Task: estimate the DFT-HSE06 result for H_i near the a-HfO2/a-InGaZn4O7 interface (on the a-InGaZn4O7 side, 1.1 Å from interface 1, bonds: 1 O at charge +1, 1 Hf and 1 Zn at charge -1) (remark: one site in one model; shallow levels aren't counted).
Answer: only stable charge state within the gap of amorphous InGaZn4O7 1 e